When the InIr4Sc5 (101) surface (P4/mmm, tetragonal) (9.2 Å thick layer) is calculated with vdW-DF3-opt1, the E_surf is 2.19 J/m2.
We ran PET-OMAD-S (machine-learned potential) on the Ba2P (001) surface (Fd-3m, cubic) (9.8 Å thick layer) and found that its E_surf is 0.23 J/m2.
When the (11-20) surface of Ag3Te (P63/mmc) (9.2 Å film) is calculated with PBEsol, the E_surf is 0.48 J/m2.
When the (100) surface of TiPdAu (I4mm) (8.3 Å film) is calculated with r²SCAN+SOC, the E_surf is 2.25 J/m2.
When the (001) surface of Ni4Al (Imma) (11.9 Å film) is calculated with EAM (force field), the E_surf is 1.81 J/m2.
When the Zn2AgPd (110) surface (Fm-3m, cubic) (10.8 Å thick layer) is calculated with HISS (remark: doubtful: it includes the strain energy of another functional's geometry), the E_surf is 1.08 J/m2.
When the GaFrSSe (100) surface (P-1, triclinic) (11.1 Å thick layer) is calculated with HSE06, the E_surf is 0.32 J/m2.
When the Rh2O3(II)-type indium oxide (010) surface (8.3 Å thick layer) is calculated with SevenNet-0 (machine-learned potential), the E_surf is 1.12 J/m2.
When the PtRu (11-20) surface (P-6m2, hexagonal) (6.9 Å thick layer) is calculated with PBEsol, the E_surf is 2.73 J/m2.
When the TaY4N5 (110) surface (I4, tetragonal) (15.8 Å thick layer) is calculated with HSEsol (remark: doubtful: it includes the strain energy of another functional's geometry), the E_surf is 2.01 J/m2.
We ran PBEsol on the Pb2CGe (11-20) surface (R3m, rhombohedral) (4.0 Å thick layer) and found that its E_surf is 0.48 J/m2.
We ran rev-vdW-DF2 on the Sc5AsSe4 (100) surface (Immm, orthorhombic) (3.8 Å thick layer) (remark: doubtful: it includes the strain energy of another functional's geometry) and found that its E_surf is 1.04 J/m2.